DFT results

formula & symmetry & system & method & adsorption energy of intact NH$_{3}$ from a machine-learned potential, with geometries optimized by the same potential [eV] \\
\hline
LaZrSn & I4/mmm & (001) surface plane & PET-MAD & -0.56 \\